## unpassivated (110) face of rutile-structured TiO2, ordered monolayer of the phosphonic acid C2H7O3P (R-PO(OH)2 → RPO3H* + H*, R = ethyl, H* on a surface anion), 2.61 molecules per square nanometre, with 1 in the computational cell
r2SCAN+rVV10 on rev-vdW-DF2 geometries results
remark: this kind of calculation missed its lab check; sensitive to the slab's thickness; such changes were mostly too negative
change in work function on coating (the step in the vacuum level, with no band bending): -1.47 eV

## gaseous Nb(SiH3)F4, name: tetrafluoro(silyl)niobium
G0W0@ωB97X-D3(BJ)//ωB97X-D3(BJ) results
remark: not checked against measurements
binding energy of occupied level 13 (counted from the highest, with levels of like energy grouped): 36.7 eV

## α-cristobalite SiO2(101) with 4.9 single silanols per nm², band of the O-H stretch of hydrogen-bonded OH bonded to Si (one mode per cell) at the reacting site after the step O-HfCl3* + tBuOH → O-HfCl2(OtBu)* + HCl (earlier: HfCl4 binds at O-H and loses Cl as HCl), 1.6 nm² cell
GGA-PBEsol results
remark: not checked against measurements; the product may have lower forms
infrared intensity (per cell, field normal to the surface): 290 km/mol

## wurtzite AlN (P63mc), Ga on Al's site next to a vacancy of Al, charge -1, spin 1, about C1 symmetry, nucleus: Al with 4 N at 1.87 to 1.89 Å, 1.87 Å from the atom with the most spin
HSE06 results
remark: the isotropic part lacks core polarization
principal ²⁷Al hyperfine value (smallest in size): -12.9 MHz
principal ²⁷Al hyperfine value (middle in size): -14.5 MHz
principal ²⁷Al hyperfine value (largest in size): -14.8 MHz

## O vacancy with added 2 H near the interface of amorphous Al2O3 on SnO(001), within SnO, 2.7 Å from interface no. 1
r2SCAN+rVV10 results
remark: one site in one model; not checked against measurements
binding energy (positive if bound) relative to 2 free H atoms (charge 0 before and after): 4.59 eV

## a-In–Ga–Zn–O with cation ratio In:Ga:Zn = 2:1:1, Zn atom (bonded to 4 O at 1.94 to 2.01 Å), no defects, quench #8
LAK on r2SCAN geometries results
remark: such values missed their lab check; a learned potential made the glass
quadrupole coupling C_Q of ⁶⁷Zn: -10.7 MHz

## amorphous In-Ga-Zn oxide (In:Ga:Zn = 5:1:6), O atom (bonded to 2 In, 1 Ga and 1 Zn; to 1 In, 1 Ga and 1 Zn without the defect; 3.23 Å from the defect) at interstitial H (charge +1; as a hydroxyl; nearest metals In at 2.6 Å, In at 2.7 Å, In at 2.7 Å, Zn at 2.9 Å and Ga at 2.9 Å)
HSE06 on r2SCAN geometries results
remark: such values missed their lab check; a learned potential made the glass; includes a lasting rearrangement of the glass
quadrupole coupling C_Q of ¹⁷O: -1.81 MHz

## 2H-WS2 (P63/mmc) with Cl on 6.25% of the S sites (2.3×10²¹ cm⁻³), bulk layered crystal, periodic array of neutral dopants, at the undoped r2SCAN+rVV10 lattice, site symmetry 3m, no spin-orbit coupling
TASK on r2SCAN+rVV10 geometries results
remark: not checked against measurements; another form is close in energy, and other methods may prefer it; its carriers are neither clearly free nor bound; the conduction band edge is ill-defined
shift on doping of the lowest level into which the conduction band edge splits: -0.480 eV
spectral weight of the lowest level into which the conduction band edge splits: 19 %
shift on doping of the second-lowest level into which the conduction band edge splits: -0.188 eV
spectral weight of the second-lowest level into which the conduction band edge splits: 31 %
shift on doping of the third-lowest level into which the conduction band edge splits: -0.067 eV
spectral weight of the third-lowest level into which the conduction band edge splits: 30 %

## amorphous Cu50Ta50 with one added Zr atom, initial guess: largest voids, structure relaxed, mean across sites
PBEsol on r2SCAN geometries results
remark: not checked against measurements; a learned potential made the glass; other atoms move most in some hops
solution energy at the easiest hop's saddle (against bulk Zr): 1.91 eV

## SiH3(NMe2) adsorbed on amorphous Ta2O5 with 4.7 OH per nm², 0.79 intact molecules per nm²
r2SCAN+rVV10 results
remark: one small patch, and a learned potential made the glass; the surface is metastable, as it has a lower form
net Bader charge on the adsorbate: 0.11 e
vacuum level shift on adsorption: -0.24 eV

## Si(100)-(2×1):H,OH with one of each on every dimer and all OH along the same edge of the row, surface O atom (bonded to H and Si, and to Ga of the adsorbate; 0.1 Å below the adsorbate-free surface's top heavy atom) beside the adsorbed product of the step O-H* + GaMe3 → O-GaMe2* + CH4, adsorption density 0.85 nm⁻²
r2SCAN on r2SCAN+rVV10 geometries results
remark: the surface is metastable, as it has a lower form; the product may have lower forms
Bader charge of O (ground state): -1.47 e
Bader charge of O (with the core hole, counting its charge): -0.90 e

## fluorinated rutile SnO2(110) slab with 9.3 surface F per nm², reaction Sn* + 4 F* + 3 HI(g) → Sn vacancy + SnFI3(g) + 3 HF(g) at a top Sn atom (originally bonded to 5 O and 1 F), cell area 1.29 nm²
rev-vdW-DF2//r2SCAN+rVV10 results
remark: r2SCAN+rVV10 missed its lab check on which materials etch; sensitive to the slab's thickness
overall reaction energy per atom removed: 2.70 eV